Simulation summary

Q: What does DFT-PBEsol give for the band of the O-H stretch of hydrogen-bonded OH bonded to Si (the higher in wavenumber of 2 such; one mode per cell) at the reacting site after the step O-H* + HfCl4 → O-HfCl3* + HCl on α-quartz SiO₂(10-10) with 7.6 vicinal silanols per nm² (1.3 nm² surface cell) (remark: not checked against measurements; the product may have lower forms; rough, from few k-points)?
A: The IR band intensity per simulation cell (sum over both field directions parallel to the surface) is 1900 km/mol.

Q: What does r2SCAN+rVV10 give for the band of the twist of NH2 bonded to Hf and Si (mixed with the rock of NH2 bonded to Hf and Si; the 3rd highest in wavenumber of 3 such; one mode per cell) at the reacting site after the step N-H* + HfBr4 → N-HfBr3* + HBr on (0001) surface of β-Si₃N₄ bearing 6.0 NH₂ and 6.0 NH per square nanometer (1.5 nm² surface cell) (remark: not checked against measurements; the product may have lower forms; less sure, as it couples to atoms that were held)?
A: The I_IR per cell (E ⊥ surface) is 6.4 km/mol.

Q: What does DFT-PBEsol give for the band of the rock of CH3 bonded to C (the lower in wavenumber of 2 such; 2 modes per cell) at the reacting site after the step Si-H* + Hf(MeCp)2Me(OMe) → Si-Hf(MeCp)2(OMe)* + CH4 on H/Si(100)-(2×1) at 1 ML coverage (one H on each dimerized Si) (1.2 nm² surface cell) (remark: not checked against measurements; the product may have lower forms; rough, from few k-points)?
A: The IR band intensity per simulation cell (sum over both field directions parallel to the surface) is 0.4 km/mol.

Task: estimate the DFT-PBEsol result for the band of the C-H stretch of CH2 bonded to C and Ga (the lower in wavenumber of 2 such; one mode per cell) at the reacting site after the step O-H* + GaEt3 → O-GaEt2* + C2H6 on OH-covered monoclinic HfO₂(-111) (2.3 terminal OH nm⁻², 2.3 bridging OH nm⁻²) (1.3 nm² surface cell) (remark: not checked against measurements; the product may have lower forms).
Answer: I_IR per cell (E ⊥ surface) 9.8 km/mol

Q: What does DFT-PBEsol give for the band of the rock of CH3 bonded to N (mixed with the antisymmetric deformation of CH3 bonded to N; the highest in wavenumber of 4 such; 4 modes per cell) at the reacting site after the step Hf(NMe2)4 → Hf(NMe2)3* + NMe2* on bare ruthenium (0001) substrate (1.0 nm² surface cell) (remark: not checked against measurements; the product may have lower forms)?
A: The I_IR per cell (E ⊥ surface) is 9.6 km/mol.

Task: estimate the rev-vdW-DF2 result for the band of the Ga-O stretch of O bonded to Ga and Mo (mixed with the Mo-O stretch of O bonded to Ga and Mo; the higher in wavenumber of 2 such; one mode per cell) at the reacting site after the step O-H* + O-MoO2Cl* → (O)2MoO2* + HCl (earlier: MoO2Cl2 binds at O-H and loses Cl as HCl) on amorphous InGaZnO4 with 6.9 OH per nm² (1.2 nm² cell) (remark: not checked against measurements; one small patch, and a learned potential made the glass; the product may have lower forms).
Answer: I_IR per cell (E ⊥ surface) 4.3 km/mol